We ran r²SCAN on CrMnN2 (space group I-42d) and found that its permittivity at 633 nm (ε1) is 10 and its permittivity at 633 nm (ε2) is 18.
We ran r²SCAN on RuMn2 (space group Cmcm) and found that its permittivity at 633 nm (ε1) is 3.3 and its permittivity at 633 nm (ε2) is 30.
When SnNb4C2P (space group P-6m2) is calculated with r²SCAN, the permittivity at 633 nm (ε1) is 1.5 and the permittivity at 633 nm (ε2) is 18.
When MnMo2Ta3 (space group Cmmm) is calculated with r²SCAN, the permittivity at 633 nm (ε1) is 3.0 and the permittivity at 633 nm (ε2) is 22.
When Sn4Pt3MgSr2 (space group P-4m2) is calculated with r²SCAN, the permittivity at 633 nm (ε1) is -6.1 and the permittivity at 633 nm (ε2) is 11.
We ran r²SCAN on NbLuB4 (space group P6/mmm) and found that its permittivity at 633 nm (ε1) is 3.0 and its permittivity at 633 nm (ε2) is 23.
We ran r²SCAN on Ca2NiAu3Al4 (space group P-4m2) and found that its permittivity at 633 nm (ε1) is -8.8 and its permittivity at 633 nm (ε2) is 14.
When Ag5Au5Ga2 (space group C2/m) is calculated with r²SCAN, the permittivity at 633 nm (ε1) is -18 and the permittivity at 633 nm (ε2) is 10.